Q: What does r2SCAN give for monoclinic LaMg₃Ge₂ (No. 12)?
A: The interband contribution to ε_2 at 0.5 eV is 66, the interband contribution to ε_2 at 0.75 eV is 42, the interband contribution to ε_2 at 1 eV is 26, the interband contribution to ε_2 at 1.25 eV is 18, the interband contribution to ε_2 at 1.5 eV is 19 and the interband contribution to ε_2 at 2 eV is 20.

Task: estimate the r2SCAN result for tetragonal ScAlGe₂ (No. 139).
Answer: interband contribution to ε_2 at 3 eV 22 and interband contribution to ε_2 at 5 eV 9.6